{"formula": "orthorhombic PtF4(010) on TiO2(101) (P4_2/mnm)", "xc": "r²SCAN+rVV10", "work of separation [J/m2]": 1.33, "shortest distance across the interface [Å]": 1.76, "interface dipole potential [eV]": 4.17}
{"formula": "F-43m AlSb(110) on C2/c Ta2O5(100)", "xc": "r²SCAN+rVV10 with HSE06 band edges", "ΔEv (film relative to the substrate) [eV]": 4.07, "ΔEc (film relative to the substrate) [eV]": 0.934}
{"formula": "InAs/In0.6875Al0.0625Ga0.25As heterostructure, strained to In0.75Al0.25As (001)", "xc": "HSE06+SOC", "ΔEc (second layer relative to the first layer) [eV]": 0.128, "ΔEv (first layer relative to the second layer) [eV]": 0.0849, "calculated energy gap of the first layer [eV]": 0.316, "calculated energy gap of the second layer [eV]": 0.528}
{"formula": "hexagonal Ti(0001) on cubic LiBr(100), coincidence cell 2", "xc": "r²SCAN+rVV10", "remark": "this method failed a lab check: work of separation", "work of separation [J/m2]": 0.645}